Relaxed structures from a DFT study of SiH3 adsorbed on Si-terminated Mo3Si(110) precovered with 8.9 Si per nm²

They can include metastable forms and reference structures, such as a clean host or a free molecule. Learned potentials proposed many of the starting structures, and made any amorphous part.

A slab (H3Mo48Si37), relaxed in rev-vdW-DF2 with the first 32 atoms held:
88
Lattice="11.9807 0 0 -3.9936 11.2955 0 0 0 25" pbc="T T F"
Si 5.99 0 6
Si 9.984 1.412 6
Si 1.997 2.824 6
Si 5.99 4.236 6
Si -1.997 5.648 6
Si 1.997 7.06 6
Si 5.99 8.472 6
Si -1.997 9.884 6
Mo 0.499 0.706 6.865
Mo 3.494 0.706 6.865
Mo -0.499 3.53 6.865
Mo 8.486 3.53 6.865
Mo 4.493 6.354 6.865
Mo 7.488 6.354 6.865
Mo 0.499 9.178 6.865
Mo 3.494 9.178 6.865
Mo 7.987 0.706 7.729
Mo 5.99 2.118 7.729
Mo 3.994 3.53 7.729
Mo 1.997 4.942 7.729
Mo 0 6.354 7.729
Mo -1.997 7.766 7.729
Mo 7.987 9.178 7.729
Mo 5.99 10.589 7.729
Mo 1.498 2.118 8.594
Mo 10.483 2.118 8.594
Mo 6.489 4.942 8.594
Mo 9.485 4.942 8.594
Mo 2.496 7.766 8.594
Mo 5.491 7.766 8.594
Mo -1.498 10.589 8.594
Mo 1.498 10.589 8.594
Si 0.004 0 9.437
Si 4 1.405 9.439
Si 3.992 5.655 9.438
Si 7.979 7.06 9.443
Si -0.002 8.477 9.43
Si 3.991 9.878 9.438
Si 8.002 2.826 9.453
Si -0.011 4.237 9.45
Mo 9.458 0.661 10.323
Mo 6.536 0.753 10.313
Mo 5.48 3.47 10.296
Mo 2.52 3.586 10.286
Mo 1.455 6.31 10.315
Mo -1.478 6.395 10.318
Mo -2.542 9.139 10.314
Mo 6.521 9.222 10.32
Mo 2.018 0.737 11.125
Mo 0.008 2.119 11.138
Mo 7.983 4.943 11.149
Mo 5.969 6.326 11.13
Mo 3.993 7.753 11.149
Mo -0.004 10.6 11.141
Mo 9.988 3.535 11.171
Mo 1.993 9.17 11.16
Mo 4.463 2.055 12.073
Mo 0.357 4.887 12.132
Mo 3.51 5.015 12.067
Mo 8.42 7.644 12.115
Mo -0.428 7.903 12.072
Mo 4.41 10.435 12.107
Mo 7.556 10.729 12.117
Mo 7.642 2.17 12.16
Si 6.037 0.122 12.731
Si 2.082 2.958 12.732
Si 5.893 4.109 12.744
Si 10.015 1.371 12.784
Si -1.985 5.722 12.797
Si 1.911 6.928 12.775
Si 6.088 8.563 12.778
Si -2.083 9.796 12.765
Si 3.339 0.429 13.65
Si 0.906 0.939 13.637
Si 7.105 6.121 13.631
Si 4.668 6.612 13.647
Si 0.731 9.541 13.646
Si -0.421 3.071 13.697
Si 8.429 4.003 13.701
Si 3.242 8.791 13.655
Si 8.079 0.635 14.172
Si -0.058 6.384 14.295
Si -2.083 7.801 14.289
Si 6.164 10.607 14.287
Si 7.16 0.614 16.326
H 5.757 1.125 16.268
H 3.199 10.517 16.864
H 7.984 1.513 17.186

A slab (H3Mo48Si37), relaxed in rev-vdW-DF2 with the first 32 atoms held:
88
Lattice="11.9807 0 0 -3.9936 11.2955 0 0 0 25" pbc="T T F"
Si 5.99 0 6
Si 9.984 1.412 6
Si 1.997 2.824 6
Si 5.99 4.236 6
Si -1.997 5.648 6
Si 1.997 7.06 6
Si 5.99 8.472 6
Si -1.997 9.884 6
Mo 0.499 0.706 6.865
Mo 3.494 0.706 6.865
Mo -0.499 3.53 6.865
Mo 8.486 3.53 6.865
Mo 4.493 6.354 6.865
Mo 7.488 6.354 6.865
Mo 0.499 9.178 6.865
Mo 3.494 9.178 6.865
Mo 7.987 0.706 7.729
Mo 5.99 2.118 7.729
Mo 3.994 3.53 7.729
Mo 1.997 4.942 7.729
Mo 0 6.354 7.729
Mo -1.997 7.766 7.729
Mo 7.987 9.178 7.729
Mo 5.99 10.589 7.729
Mo 1.498 2.118 8.594
Mo 10.483 2.118 8.594
Mo 6.489 4.942 8.594
Mo 9.485 4.942 8.594
Mo 2.496 7.766 8.594
Mo 5.491 7.766 8.594
Mo -1.498 10.589 8.594
Mo 1.498 10.589 8.594
Si 3.996 5.654 9.448
Si 7.982 7.066 9.428
Si 0.011 8.478 9.438
Si 3.981 9.88 9.437
Si -3.989 11.293 9.433
Si 3.994 1.401 9.453
Si 7.984 2.826 9.452
Si 0.004 4.232 9.45
Mo 9.439 0.666 10.306
Mo 6.487 0.771 10.341
Mo 5.441 3.465 10.298
Mo 2.551 3.574 10.298
Mo 1.491 6.292 10.33
Mo -1.458 6.396 10.303
Mo -2.529 9.136 10.307
Mo 6.523 9.222 10.306
Mo 2.014 0.719 11.128
Mo -0.014 2.092 11.127
Mo 8.01 4.972 11.124
Mo 5.978 6.346 11.118
Mo 9.988 3.532 11.16
Mo 4.001 7.761 11.159
Mo 1.996 9.179 11.17
Mo -0.003 10.602 11.169
Mo 7.641 2.206 12.125
Mo 0.357 4.861 12.122
Mo 8.427 7.645 12.096
Mo -0.416 7.878 12.072
Mo 4.404 10.476 12.074
Mo 7.536 10.705 12.094
Mo 3.566 5.008 12.204
Mo 4.432 2.058 12.315
Si 6.015 4.151 12.646
Si 1.994 2.941 12.674
Si 6.086 0.141 12.816
Si 9.965 1.337 12.78
Si -1.971 5.724 12.781
Si 1.912 6.922 12.798
Si 6.091 8.592 12.761
Si -2.12 9.742 12.765
Si 0.848 0.919 13.634
Si 7.12 6.157 13.645
Si 0.751 9.511 13.643
Si 3.231 0.27 13.659
Si -0.447 3.053 13.695
Si 8.44 4.019 13.694
Si 4.692 6.713 13.668
Si 3.283 8.815 13.651
H 4.537 2.251 14.132
Si 8.032 0.745 14.305
Si -0.026 6.32 14.3
Si -2.05 7.752 14.304
Si 6.043 10.582 14.294
Si 3.938 3.826 14.418
H 2.809 3.438 15.341
H 5.095 4.101 15.347

A slab (H3Mo48Si37), relaxed in rev-vdW-DF2 with the first 32 atoms held:
88
Lattice="11.9807 0 0 -3.9936 11.2955 0 0 0 25" pbc="T T F"
Si 5.99 0 6
Si 9.984 1.412 6
Si 1.997 2.824 6
Si 5.99 4.236 6
Si -1.997 5.648 6
Si 1.997 7.06 6
Si 5.99 8.472 6
Si -1.997 9.884 6
Mo 0.499 0.706 6.865
Mo 3.494 0.706 6.865
Mo -0.499 3.53 6.865
Mo 8.486 3.53 6.865
Mo 4.493 6.354 6.865
Mo 7.488 6.354 6.865
Mo 0.499 9.178 6.865
Mo 3.494 9.178 6.865
Mo 7.987 0.706 7.729
Mo 5.99 2.118 7.729
Mo 3.994 3.53 7.729
Mo 1.997 4.942 7.729
Mo 0 6.354 7.729
Mo -1.997 7.766 7.729
Mo 7.987 9.178 7.729
Mo 5.99 10.589 7.729
Mo 1.498 2.118 8.594
Mo 10.483 2.118 8.594
Mo 6.489 4.942 8.594
Mo 9.485 4.942 8.594
Mo 2.496 7.766 8.594
Mo 5.491 7.766 8.594
Mo -1.498 10.589 8.594
Mo 1.498 10.589 8.594
Si 3.997 1.403 9.441
Si 3.99 5.663 9.446
Si 7.981 7.058 9.438
Si 0.002 8.485 9.425
Si 3.988 9.868 9.432
Si -3.989 11.293 9.443
Si 7.998 2.825 9.454
Si -0.004 4.237 9.458
Mo 9.457 0.662 10.304
Mo 6.538 0.75 10.315
Mo 5.465 3.479 10.29
Mo 2.53 3.58 10.292
Mo 1.461 6.318 10.321
Mo -1.475 6.401 10.3
Mo -2.537 9.139 10.309
Mo 6.523 9.213 10.327
Mo 2.016 0.737 11.135
Mo 0 2.113 11.141
Mo 7.983 4.933 11.141
Mo 5.985 6.327 11.127
Mo 0.002 10.608 11.149
Mo 9.986 3.53 11.178
Mo 4.004 7.754 11.16
Mo 1.989 9.172 11.156
Mo 4.468 2.059 12.072
Mo 7.618 2.153 12.143
Mo 0.38 4.886 12.118
Mo 3.497 5.037 12.078
Mo 8.419 7.641 12.101
Mo -0.443 7.906 12.051
Mo 4.443 10.431 12.067
Mo 7.544 10.711 12.105
Si 2.08 2.966 12.745
Si 5.898 4.102 12.739
Si 6.061 0.125 12.768
Si 9.955 1.314 12.775
Si -1.95 5.745 12.768
Si 1.909 6.955 12.79
Si 6.06 8.52 12.812
Si -2.117 9.804 12.763
Si 0.834 0.979 13.637
Si 7.277 6.012 13.631
Si 4.883 6.435 13.64
Si 3.057 9.027 13.59
Si 0.555 9.627 13.622
Si 3.277 0.498 13.655
Si -0.554 3.111 13.667
Si 8.595 3.923 13.669
Si 8.046 0.658 14.308
Si -0.042 6.396 14.289
Si -2.078 7.823 14.281
Si 6.104 10.556 14.273
Si 3.248 8.561 15.906
H 2.838 7.152 16.176
H 4.654 8.808 16.351
H 2.318 9.497 16.606
